DFT results

Within r2SCAN ΔSCF on r2SCAN+rVV10 geometries, an I atom (bonded to Ti; accepting 2 H bonds from O; one of 4 alike) of intact adsorbed TiI4 on hydroxylated alpha-phase Al2O3 (0001) with 15.3 × 10¹⁴ bridging OH groups per cm² (adsorbed at an areal density of 0.73/nm²) (remark: its lab check passed, but had no case like this) is found to have a BE(I 3d5/2) relative to E_vac of the surface prior to adsorption (single-line experimental calibration) of 622.82 eV.